Relaxed structures from a DFT study of Ca on Ga's site next to interstitial F in GaN (P63mc)

They can include metastable forms, forms that only their symmetry keeps from distorting, and reference structures, such as a clean host or a free molecule. Many lattices were held, and may come from another functional. Learned potentials proposed many of the starting structures, and made any amorphous part.

A supercell with the defect (1 Ca, 1 F, 77 Ga and 78 N atoms, charge -2), relaxed in r2SCAN:
157
Lattice="11.1438 -2.7574 5.1846 -1.592 -8.2721 10.3692 6.3679 -5.5148 -10.3692" pbc="T T T"
N 7.97 -6.463 -8.394
Ga 6.363 -7.345 -7.788
N 6.368 -7.315 -5.861
N 9.554 -7.363 -5.812
N 12.734 -7.351 -5.825
N 4.768 -4.592 -5.815
Ga 6.418 -9.155 -5.216
Ga 9.55 -9.203 -5.162
Ga 4.78 -6.434 -5.183
Ga 7.962 -6.433 -5.176
Ga 11.141 -6.438 -5.176
N 6.631 -9.002 -3.37
N 9.615 -9.192 -3.221
N 12.752 -9.183 -3.238
N 15.921 -9.187 -3.25
N 4.774 -6.433 -3.23
N 8.008 -6.369 -3.229
N 11.152 -6.426 -3.226
N 3.193 -3.684 -3.224
N 6.373 -3.676 -3.237
Ca 4.722 -10.074 -2.686
Ga 7.974 -10.116 -2.578
Ga 11.17 -10.11 -2.58
Ga 14.337 -10.098 -2.608
Ga 9.556 -7.36 -2.592
Ga 15.912 -7.356 -2.584
Ga 6.418 -7.315 -2.612
Ga 12.739 -7.348 -2.592
Ga 4.783 -4.601 -2.597
Ga 7.976 -4.566 -2.588
F 6.359 -11.021 -1.827
N 14.335 -10.078 -0.672
N 6.372 -12.98 -0.568
N 8.065 -10.063 -0.561
N 11.18 -10.107 -0.627
N 6.377 -7.359 -0.647
N 3.17 -7.34 -0.642
N 9.571 -7.332 -0.633
N 12.736 -7.338 -0.639
N 4.784 -4.61 -0.643
N 7.958 -4.596 -0.637
N 11.145 -4.575 -0.637
N 3.2 -1.867 -0.637
N 4.707 -10.074 -0.344
Ga 4.795 -11.949 0.012
Ga 7.939 -11.942 -0.013
Ga 11.13 -11.949 0.001
Ga 14.269 -11.915 -0.031
Ga 6.376 -9.218 0.015
Ga 9.605 -9.165 0.037
Ga 12.752 -9.177 0.01
Ga 4.782 -6.456 -0.013
Ga 7.959 -6.441 -0.003
Ga 11.149 -6.41 0.004
Ga 14.327 -6.43 0.012
Ga 3.197 -3.692 -0.005
Ga 6.367 -3.682 0
Ga 1.6 -0.975 0.028
N 14.016 -11.772 1.834
N 1.592 -6.429 1.936
N 4.775 -6.44 1.946
N 3.19 -3.686 1.943
N 9.538 -14.714 1.955
N 4.765 -11.982 1.987
N 7.931 -11.949 1.958
N 11.056 -11.943 1.952
N 3.132 -9.171 2.013
N 6.383 -9.186 1.991
N 9.564 -9.172 1.988
N 12.698 -9.12 1.958
N 7.947 -6.451 1.953
N 11.131 -6.411 1.955
N 6.356 -3.681 1.954
N 9.505 -3.737 1.955
Ga 4.762 -10.114 2.538
Ga 6.357 -12.884 2.591
Ga 9.504 -12.873 2.591
Ga 12.662 -12.843 2.577
Ga 7.968 -10.109 2.591
Ga 11.144 -10.106 2.592
Ga 14.277 -10.066 2.582
Ga 6.363 -7.362 2.597
Ga 3.178 -7.344 2.6
Ga 9.551 -7.339 2.599
Ga 12.72 -7.312 2.598
Ga 1.596 -4.597 2.575
Ga 4.771 -4.606 2.59
Ga 7.935 -4.624 2.596
Ga 11.143 -4.575 2.592
Ga 3.185 -1.858 2.606
Ga 6.36 -1.838 2.589
N 14.323 -15.625 4.533
N 6.37 -12.869 4.547
N 9.536 -12.876 4.546
N 12.708 -12.863 4.54
N 4.773 -10.115 4.522
N 11.14 -10.111 4.55
N 3.206 -7.355 4.536
N 1.617 -4.606 4.504
N 4.78 -4.596 4.54
N 7.953 -4.601 4.549
N 11.134 -4.612 4.549
N 1.585 -10.112 4.561
N 7.966 -10.112 4.55
N 9.546 -7.352 4.551
N 6.372 -7.348 4.551
N 12.729 -7.341 4.551
Ga 12.742 -14.699 5.176
Ga 7.954 -11.951 5.181
Ga 11.126 -11.954 5.181
Ga 4.777 -11.946 5.172
Ga 14.28 -11.929 5.242
Ga 3.19 -9.194 5.173
Ga 6.359 -9.197 5.159
Ga 9.549 -9.188 5.186
Ga 12.732 -9.183 5.176
Ga 1.607 -6.438 5.168
Ga 4.779 -6.431 5.188
Ga 7.96 -6.435 5.195
Ga 11.132 -6.437 5.193
Ga 6.365 -3.674 5.183
Ga 9.552 -3.669 5.172
N 12.735 -14.701 7.136
N 11.132 -11.951 7.129
N 7.971 -11.933 7.128
N 3.203 -9.208 7.13
N 6.365 -9.194 7.111
N 9.555 -9.18 7.139
N 1.671 -6.477 7.076
N 4.801 -6.43 7.134
N 7.968 -6.434 7.146
N 11.138 -6.435 7.144
Ga 9.546 -12.86 7.78
Ga 12.713 -12.868 7.8
Ga 1.609 -10.118 7.78
Ga 4.782 -10.115 7.772
Ga 7.955 -10.103 7.752
Ga 11.15 -10.113 7.758
Ga 0.008 -7.35 7.787
Ga 3.205 -7.363 7.759
Ga 6.369 -7.363 7.76
Ga 9.553 -7.35 7.81
N 4.77 -10.117 9.728
N 7.925 -10.122 9.682
N 11.168 -10.118 9.688
N 3.179 -7.359 9.72
N 6.339 -7.366 9.696
N 9.545 -7.346 9.774
Ga 9.545 -9.248 10.335
Ga 7.953 -11.941 10.376
Ga 11.147 -11.933 10.393
Ga 3.179 -9.19 10.368
Ga 6.364 -9.189 10.361
N 9.511 -9.506 12.182
N 11.172 -11.991 12.333
N 6.347 -9.187 12.316
Ga 7.938 -10.161 12.937
